DFT results

transition-state theory on r2SCAN+rVV10 run on a-HfO₂ slab with 6.7 surface OH per nm², reaction O-H* + Si2H6 → O-SiH2(SiH3)* + H2, surface cell area 1.19 nm², p = 10 Pa (remark: this method missed its lab check on sticking probabilities; one patch of a glass that a learned potential made) finished: lg(r_net / s⁻¹) per site, competing pathways excluded, T = 150 °C = -2.0, lg(r_net / s⁻¹) per site, competing pathways excluded, T = 250 °C = -1.7, lg(r_net / s⁻¹) per site, competing pathways excluded, T = 350 °C = -1.4, lg(r_net / s⁻¹) per site, competing pathways excluded, T = 450 °C = -1.2
transition-state theory on optB88-vdW//r2SCAN+rVV10 run on bare TiN(100) slab, reaction [C6H5N]H* + LaCp3 → [C6H5N]La(C5H5)2* + CpH (LaCp3 = tris(cyclopentadienyl)lanthanum) at a full inhibitor layer of aniline (bound by aniline → C6H6N* + ½ H2; 4.5 per nm²), less one molecule per cell,, surface cell area 1.78 nm², p = 10 Pa (remark: not checked against measurements; from a constrained structure, not a true saddle; the final products' energy is unknown; with estimated vibrations) finished: lg(r_net / s⁻¹) per site, competing pathways excluded, T = 150 °C = -22.0, lg(r_net / s⁻¹) per site, competing pathways excluded, T = 250 °C = -17.9, lg(r_net / s⁻¹) per site, competing pathways excluded, T = 350 °C = -15.1
transition-state theory on HSE06-D3(BJ)//r2SCAN+rVV10 run on a-SiO₂ slab with 4.1 surface OH per nm², reaction [C8H18O3P]* + Mo(CO)6 → [C8H18O3P]Mo(CO)5* + CO at a full inhibitor layer of octylphosphonic acid (bound by OctPO3H2 + OH* → PC8H18O3* + H2O; 4.1 per nm²), surface cell area 1.45 nm², p = 10 Pa (remark: not checked against measurements; a higher saddle may lie on the way; one patch of a glass that a learned potential made; the slab has a lower form; with estimated vibrations) finished: Arrhenius activation energy for reaction from the adsorbed state (250 °C) = 3.34 eV, log10 of the surface reaction rate constant relative to the adsorbed state, k in s⁻¹, T = 250 °C = -20.0, log kb (base 10, backward reaction, s⁻¹) at 250 °C = 12.4, base-10 logarithm of the reactive sticking coefficient, 250 °C = -32.5
r2SCAN+rVV10 run on bare Ru(0001), reaction Cu(hfac)2 → Cu(hfac)* + hfac* (Cu(hfac)2 = bis(hexafluoroacetylacetonato)copper), 1.57 nm² cell (remark: this method missed its lab check on barriers; a higher saddle may lie on the way; an unconfirmed saddle; crowded by its periodic images; the adsorbed molecule has a nearly broken bond) finished: ΔE‡ (from the adsorbed state) = 1.01 eV
transition-state theory on r2SCAN+rVV10 run on amorphous MoO₃ with an OH density of 4.1 nm⁻², as a model of native Mo oxide, reaction Ru(EtCp)2 → C14H17Ru* + H* (by C-H scission; Ru(EtCp)2 = bis(ethylcyclopentadienyl)ruthenium) at a full inhibitor layer of ethanol (bound by EtOH + OH* → C2H5O* + H2O; 3.4 per nm²), less one molecule per cell,, surface cell area 1.46 nm², p = 10 Pa (remark: not checked against measurements; from a constrained structure, not a true saddle; its electronic state is in doubt; one patch of a glass that a learned potential made; the adsorbed precursor is ionized, so this holds only at about one per cell; with estimated vibrations) finished: Arrhenius activation energy for reaction from the adsorbed state (250 °C) = 1.34 eV, log10 of the forward prefactor in s⁻¹ at 250 °C, with the adsorbed state as the initial state = 13.6, log10 of the surface reaction rate constant relative to the adsorbed state, k in s⁻¹, T = 250 °C = 0.7, log₁₀ of the forward reaction rate per surface site (s⁻¹) at 250 °C, back reaction ignored = -2.6
r2SCAN+rVV10 run on clean W(110) surface, reaction [C4H9S]* + HfI4 → I* + [C4H9S]HfI3 at a full inhibitor layer of butanethiol (bound by BuSH → C4H9S* + ½ H2; 6.1 per nm²), simulation cell cross-section 1.48 nm² (remark: not checked against measurements; an inhibitor lifts off the surface, over an unknown barrier; from a constrained structure, not a true saddle) finished: transition-state energy referenced to the reactants at infinite separation = 3.41 eV, ΔE‡ (from the adsorbed state) = 3.85 eV
r2SCAN+rVV10 run on clean Cu(110) surface, reaction Ru(tmm)(CO)3 → Ru(CO)3* + tmm* (Ru(tmm)(CO)3 = tricarbonyl(trimethylenemethane)ruthenium), simulation cell cross-section 1.08 nm² (remark: crowded by its periodic images) finished: transition-state Bader charge of the reacting Ru atom = 0.45 e
HSE06-D3(BJ)//r2SCAN+rVV10 run on a-Al₂O₃ slab with 7.2 surface OH per nm², reaction Si3H8 → SiH(SiH3)2* + H* (with one of the surface's OH pulled off it and onto the Si in the product's settled form, so that the unit has no bond to the surface), simulation cell cross-section 1.11 nm² (remark: r2SCAN+rVV10 missed its lab check on barriers; a higher saddle may lie on the way; one patch of a glass that a learned potential made; the slab has a lower form) finished: transition-state energy referenced to the reactants at infinite separation = 0.53 eV